Calculated properties

| Formula | Case | Method | Remark | Lattice thermal conductivity (LTC) with 1 × 10^17 defects/cm^3 at T = 300 K [W/(m·K)] | κL at 300 K with 1 × 10¹⁸ defects/cm³ [W/(m·K)] | Lattice heat conductivity for 1 × 10¹⁹ defects per cubic centimeter at 300 K [W/(m·K)] | Phonon thermal conductivity at 300 K and a defect density of 1 × 10²⁰ cm⁻³ [W/(m·K)] | Phonon heat conductivity for 1 × 10²¹ defects per cubic centimeter at 300 K [W/(m·K)] |
|---|---|---|---|---|---|---|---|---|
| β-SiC | silicon-site scandium (ScSi), -1 charge state, excluding phonon scattering by free carriers | PBEsol (partly with r2SCAN force constants) + T-matrix and Boltzmann transport | the same calculation in r2SCAN missed its lab check on dopants that give free carriers; the defect's scattering is probably a little low; may not be converged in the phonon mesh; from a small supercell, whose images affect the defect strongly | 481 | 468 | 394 | 236 | 105 |